Calculated properties

Task: estimate the rev-vdW-DF2 result for CH₃CH₂C adsorbed on the silicon-terminated (021) face of the C49 polymorph of TiSi₂ (a axis shortest, b axis longest).
Answer: net Bader charge on the adsorbate -1.73 e, work function change on adsorption (one adsorbate per 1.36 nm²) -0.29 eV and highest harmonic wavenumber of the adsorbate 3006 cm-1

Task: estimate the binary-encounter-Bethe (BEB) theory on Hartree-Fock orbitals with an ωB97M-V threshold result for gaseous FeOCl2 (name: dichlorooxoiron) (remark: not checked against measurements; its ionization threshold is unsure; Hartree-Fock's electronic state may differ from DFT's).
Answer: total electron-impact ionization cross section at 100 eV 9.40 Å², total electron-impact ionization cross section at 200 eV 7.77 Å², total electron-impact ionization cross section at 500 eV 4.77 Å² and total electron-impact ionization cross section at 1000 eV 2.96 Å²

Q: What does r2SCAN + SOC give for Pt₂Ga₃ (space group #164) (structure optimized with r2SCAN)?
A: The ballistic conductance per area (across the (0001) plane) is 0.329 ×10¹⁵ S/m², the ballistic conductance per area (across the (10-10) plane) is 0.514 ×10¹⁵ S/m², the ballistic conductance per area (across the (11-20) plane) is 0.510 ×10¹⁵ S/m² and the ballistic conductance per area (across the (10-11) plane) is 0.468 ×10¹⁵ S/m².

Task: estimate the r2SCAN+rVV10//rev-vdW-DF2 result for CHNH* dissociation to CNH* + H* on the Ti₅Si₃(0001) surface exposing both Si and Ti (remark: not checked against measurements; run without spin, with rev-vdW-DF2's change with spin added; the program warned about an electronic state).
Answer: reaction energy (each species adsorbed separately) -0.65 eV

Q: What does DFT-r2SCAN give for an O atom (bonded to 2 In and 1 Ga; 2.67 Å from the defect) at interstitial H (charge +1; as a hydroxyl; nearest metals In at 2.6 Å, In at 2.7 Å, Zn at 2.7 Å, Zn at 2.8 Å and Zn at 3.0 Å) in amorphous In-Ga-Zn oxide (In:Ga:Zn = 2:1:2) (remark: such values missed their lab check; a learned potential made the glass)?
A: The quadrupole coupling C_Q of ¹⁷O is 5.79 MHz and the field-gradient asymmetry η is 0.11.

Task: estimate the r2SCAN+rVV10 result for a regular Al-O bond near the interface of amorphous Al2O3 on bixbyite In2O3(001) (2.0 Å into the amorphous Al2O3 from interface 2, total charge 0, reaction: Al-O + H2 → Al-H + H-O) (remark: one path at one site in one model; may include a change elsewhere in the stack; an end point may not be fully relaxed; the path dips below its start; not checked against measurements).
Answer: forward barrier 0.30 eV and reaction energy (final less initial state) -0.27 eV

Q: What does r2SCAN+rVV10 on rescaled rev-vdW-DF2 geometries give for inward diffusion of N at the Pt(111) surface (2.1 N atoms/nm², from its most stable site on the surface to that up to 2.15 Å deep)?
A: The overall barrier (without zero-point energy) is 0.87 eV.

Task: estimate the detailed balance with unit sticking on optB88-vdW//rev-vdW-DF2 result for CH3NCH2 adsorbed on Mo(321) (remark: the same calculation in rev-vdW-DF2 missed its lab check on binding energies).
Answer: log10 of the desorption rate constant in s⁻¹ (200 °C) -9.6, log10 of the desorption rate constant in s⁻¹ (300 °C) -4.8 and log10 of the desorption rate constant in s⁻¹ (400 °C) -1.6

Task: estimate the B2GP-PLYP-D3(BJ)//ωB97X-D3(BJ) result for gaseous MoCp2(NH2) (name: amidobis(cyclopentadienyl)molybdenum) (remark: not checked against measurements).
Answer: vertical ionization energy 5.07 eV, adiabatic ionization energy 4.99 eV, adiabatic electron affinity 0.72 eV and anion vertical detachment energy 1.05 eV

Q: What does HSE06-D3(BJ)//r2SCAN+rVV10 give for the etch step (*O)SiF3 + CH3F(g) → *OCH3 + SiF4(g) (CH3F breaking the last Si-O back bond; once the site has reacted with 2 HF) on α-cristobalite SiO2(101) with 4.9 single silanols per nm² (1.63 nm² cell)?
A: The calculated gap of the thin slab with its surface states (before the step) is 7.73 eV, the highest occupied level of the slab (before the step, relative to vacuum) is -9.20 eV, the lowest unoccupied level of the slab (before the step, relative to vacuum) is -1.47 eV, the calculated gap of the thin slab with its surface states (after the step, with any gaseous product gone) is 7.51 eV, the highest occupied level of the slab (after the step, with any gaseous product gone, relative to vacuum) is -8.67 eV and the lowest unoccupied level of the slab (after the step, with any gaseous product gone, relative to vacuum) is -1.17 eV.

Q: What does B3LYP-D4/C-PCM give for the second intermediate in the aqueous cleavage of the Si-O bond of Si(NHSiH3)2(OH)-OSiH3 (a cluster model of silicon oxynitride) by HF (3 further explicit waters, etchant at 1 mol/L, associative path; at this point: adduct)?
A: The Si-O distance (bond to the leaving group) is 1.977 Å, the Si-F distance (new bond) is 1.702 Å and the angle between the new bond and the bond to the leaving group is 177 degrees.

Task: estimate the one-shot HSE06 on r2SCAN+rVV10 orbitals and geometries result for a vacuum-separated Hf₀.₅Zr₀.₅O₂ (111) slab containing 2 cation layers and constructed from the monoclinic structure (space group P21/c) (Hf/Zr in alternate layers, double-sided adsorption, 4 H₂O per side, cell area 49 Å²) (remark: not checked against measurements; sensitive to the arrangement of H; the k-mesh can miss a band edge).
Answer: ionisation energy (face with the higher vacuum level) 7.32 eV, ionisation energy (face with the lower vacuum level) 7.16 eV, electron affinity (face with the higher vacuum level) 1.38 eV, electron affinity (face with the lower vacuum level) 1.22 eV and calculated band gap (counting any surface states) 5.9 eV

Task: estimate the PBE0-D3(BJ)//ωB97X-D3(BJ) result for the gas-phase dissociation i-C3F7 → CF3CCF3 + F (parent molecule: heptafluoroisopropyl radical) (remark: not checked against measurements).
Answer: bond dissociation energy at 0 K 5.07 eV

Task: estimate the rev-vdW-DF2 on r2SCAN+rVV10 geometries result for one Xe atom in P-doped amorphous SiO2 (PSG) with eight Si atoms for every P atom (simulation cell Si₃₂P₄O₇₄) (site of lowest insertion energy in one supercell, nearest atom of the unperturbed glass 2.72 Å from its center, tightest contact Xe–O 2.98 Å) (remark: not checked against measurements; the glass is a bond-switching model).
Answer: solution energy (from the free gas, negative if bound) 0.44 eV

Q: What does ωB97M-V//ωB97X-D3(BJ) give for the gas-phase dissociative electron attachment e⁻ + NiCl2(cod) → NiCl(cod) + Cl⁻ (cod: 1,5-cyclooctadiene) (remark: not checked against measurements)?
A: The thermochemical threshold energy at 0 K is -0.83 eV.

Q: What does DFT-r2SCAN give for an O atom (bonded to 3 In; 1.92 Å from the defect) at interstitial H (charge -1; as a hydroxyl; nearest metals Ga at 2.4 Å, In at 2.8 Å, In at 3.0 Å, In at 3.1 Å and In at 3.1 Å) in a-In–Ga–Zn–O with cation ratio In:Ga:Zn = 10:1:1 (remark: not checked against measurements; a learned potential made the glass; metals trap two of the electrons, and in HSE06 such forms are almost never as stable as charge +1; includes a lasting rearrangement of the glass; without the cell's charged background, about 0.2 eV higher per unit of positive charge; with the core hole its sign may differ)?
A: The initial-state O 1s binding-energy shift (relative to its element's mean in the defect-free film) is -0.18 eV and the initial-state O 1s binding-energy shift (relative to the same atom without the defect) is 0.21 eV.

Task: estimate the HSE06-D3(BJ) on r2SCAN+rVV10 geometries result for one HF molecule on free-standing monolayer h-BN with a divacancy (remark: r2SCAN+rVV10 missed its lab check on the few such cases measured; bonds of the sheet break open; one such state, which may not be the lowest).
Answer: energy relative to the free gas (dissociated and chemisorbed) -5.75 eV

Task: estimate the r2SCAN+rVV10 result for a Cl atom (bonded to W, and to Ni of the surface) of intact adsorbed WOCl4 on pristine NiSi(010) in the Pnma setting with b as the smallest lattice parameter (areal coverage of 0.89 per square nanometer) (remark: the thin slab distorts; the surface is metastable, as it has a lower form; at best metastable, as a reacted form is lower).
Answer: bond length Cl-W 2.39 Å, bond length Cl-Ni (to the surface) 2.25 Å and height above the adsorbate-free surface's top heavy atom 2.5 Å

Q: What does PBEsol on r2SCAN geometries give for one impact of a neutral 25 eV He atom on Si(100)-(2×1), with one H on each dimer atom (incident along the normal, on a line that passes 1.92 Å from Si 1.2 Å below the top and 0.14 Å from Si 2.5 Å below the top, slab at 0 K, at the moment of the greatest force on the projectile) (remark: not checked against measurements; the pseudopotentials make the closest collision's repulsion too low; one trajectory, not a mean)?
A: The potential energy (relative to the slab at rest and the projectile far away) is 21.76 eV.

Q: What does DD-r2SCAN give for interstitial F in monoclinic HfO2 (space group P21/c) (net spin 2 μB at charge +1 and 1 μB at charge 0, in a metastable form at charge +1) (remark: the same atoms are lower as another defect; from an extrapolated curve; such values missed their lab check)?
A: The relaxation energy (charge +1, from the geometry of charge 0) is 1.20 eV and the Huang Rhys factor (charge +1, from the geometry of charge 0) is 40.

Q: What does r2SCAN+rVV10 give for monolayer MoS2, after adsorbing 1.4 F per nm² (1.40 nm² cell) (remark: from a provisional projection)?
A: The mean ICOHP of the intact back bonds to Mo before the modification (surface S bonded to 2 F of the added atoms) is -3.46 eV and the mean ICOHP of the intact back bonds to Mo after the modification (surface S bonded to 2 F of the added atoms) is -3.31 eV.

Q: What does transition-state theory on optB88-vdW//r2SCAN+rVV10 give for (dimethylamino)trimethylsilane adsorbed on amorphous Ta₂O₅ with 4.7 OH per 100 Å² of surface (1.27 nm² supercell) (remark: not checked against measurements; one patch of a glass that a learned potential made; the slab has a lower form)?
A: The Arrhenius activation energy of molecular desorption (250 °C) is 1.26 eV, the log10 of the rate constant of molecular desorption in s⁻¹ (150 °C) is 5.0, the log10 of the rate constant of molecular desorption in s⁻¹ (250 °C) is 7.9, the log10 of the rate constant of molecular desorption in s⁻¹ (350 °C) is 9.8 and the log10 of the rate constant of molecular desorption in s⁻¹ (450 °C) is 11.2.

Q: What does scalar-relativistic ωB97M-V give for the Mo + Ir system (two neutral atoms in free space) (lowest-energy spin-unrestricted solution found) (remark: unlike r2SCAN's)?
A: The net number of unpaired spins (0.35 Å apart) is 3 and the net number of unpaired spins (0.45 Å apart) is 5.

Task: estimate the RPBE on r2SCAN+rVV10 geometries result for a shorted capacitor of polar (Pca21) Hf0.5Zr0.5O2 (111) between Ru(0001) electrodes (6 cation planes thick, ordered alloy, hcp Ru strained to fit the film, abrupt single-domain model, polarization counted from cubic fluorite, with 1 O added for each outermost cation at its top interface, polarized toward the top interface) (remark: the same calculation in HSE06 missed its lab check).
Answer: electron barrier (interface that the polarization points away from) 1.69 eV, electron barrier (interface that the polarization points toward) 2.37 eV, hole barrier (interface that the polarization points away from) 2.46 eV and hole barrier (interface that the polarization points toward) 1.77 eV

Task: estimate the r2SCAN+rVV10 result for tetragonal (P42/nmc) HfO2 with Al on 6.25% of the cation sites and compensating vacancies on 1.56% of the O sites (stress-free, one quasi-random Hf30Al2O63 cell) (remark: not checked against measurements; the tetragonal cell is distorted, and is tetragonal only on average).
Answer: shortest edge of the pseudocubic cell 5.049 Å, middle edge of the pseudocubic cell 5.050 Å and longest edge of the pseudocubic cell 5.163 Å

Task: estimate the r2SCAN + SOC result for L21 Cu₂ZrAl (remark: not checked against measurements).
Answer: ballistic conductance per area (across the (001) plane) 0.567 ×10¹⁵ S/m², ballistic conductance per area (across the (110) plane) 0.605 ×10¹⁵ S/m², ballistic conductance per area (across the (111) plane) 0.643 ×10¹⁵ S/m² and ballistic conductance per area (mean over all planes) 0.610 ×10¹⁵ S/m²

Q: What does r2SCAN + Boltzmann transport with a constant mean free path give for TaRhSi (space group Pnma) (r2SCAN structure, axes b < a < c) (remark: this method missed its lab check; the mean Hall coefficient's sign depends on the scattering that is assumed; the bands' parts of the mean Hall coefficient nearly cancel, so unequal scattering could change even its sign)?
A: The ordinary weak-field Hall coefficient at 295 K (negative if electron-like) (field along a) is 10.1 ×10⁻¹⁰ m³/C, the ordinary weak-field Hall coefficient at 295 K (negative if electron-like) (field along b) is 15.3 ×10⁻¹⁰ m³/C, the ordinary weak-field Hall coefficient at 295 K (negative if electron-like) (field along c) is -6.40 ×10⁻¹⁰ m³/C and the ordinary weak-field Hall coefficient at 295 K (negative if electron-like) (averaged over directions) is 6.33 ×10⁻¹⁰ m³/C.

Q: What does r2SCAN+rVV10 give for a tetragonal P4mm PbTiO₃(001) ferroelectric capacitor with Pt(001) electrodes under short-circuit boundary conditions (17 cation planes thick, ending in PbO, fcc Pt strained to fit the film, abrupt single-domain model, with La in place of all the outermost cations at its top interface, polarized away from the top interface, at the interface that the polarization points away from) (remark: not checked against measurements)?
A: The areal density of contacts from the film's La to the electrode's Pt is 26.6 per nm², the shortest length of contacts from the film's La to the electrode's Pt is 3.43 Å and the mean length of contacts from the film's La to the electrode's Pt is 3.44 Å.

Task: estimate the scalar-relativistic LDA result for the Ar + Pb system (two neutral atoms in free space) (b = 0 trajectory on the lowest electronic state found, as a function of relative translational energy) (remark: not checked against measurements; lacks spin-orbit coupling, which matters here).
Answer: distance of closest approach (at 1 eV) 2.276 Å, distance of closest approach (at 3 eV) 2.051 Å, distance of closest approach (at 10 eV) 1.757 Å, distance of closest approach (at 30 eV) 1.468 Å and distance of closest approach (at 100 eV) 1.148 Å

Task: estimate the DFT-PBEsol result for perovskite SrTiO₃ with 4 Sr replaced by Ba in a supercell of 8 formula units (one quasi-random cell, (001) film clamped to the lattice of SrMoO3, space group Cc) (remark: not checked against measurements; for one orientation of the dopants).
Answer: strain energy relative to the stress-free cell 0.6 meV per formula unit, mean in-plane stress (positive if tensile) 0.4 GPa and imposed biaxial strain (positive if tensile) 0.26 %

Task: estimate the ωB97M-V//ωB97X-D3(BJ) result for the exchange reaction SiH₂Cl₂(g) + BH₃(g) → SiH₃Cl(g) + BH₂Cl(g).
Answer: Eckart tunneling factor at the highest transition state (100 °C) 1, Eckart tunneling factor at the highest transition state (200 °C) 1, Eckart tunneling factor at the highest transition state (300 °C) 1 and Eckart tunneling factor at the highest transition state (400 °C) 1

Task: estimate the DFT-r2SCAN result for an Al self-interstitial in wurtzite AlN (charge -1, atom: N with 4 Al at 1.82 to 1.87 Å, 3.4 Å from the defect).
Answer: Bader charge of N (ground state) -2.43 e and change in the Bader charge of N (from the perfect crystal) -0.03 e